Within DFT-PBEsol, layered LiTiO2 is found to have an atomic volume of 8.9 A^3/atom.